Simulation summary

According to AM05, BaMn2Sb2O (P4/mmm, tetragonal) (constrained to the BaMn2As2O lattice) has a density of states within about 0.4 eV of the Fermi level of 0.698 states/eV per atom and a largest spin moment on one atom of 2.875 μB. At the DFT-PBEsol level, SrMgNI (P6_3mc, hexagonal) shows a calculated smallest direct gap of 1.586 eV.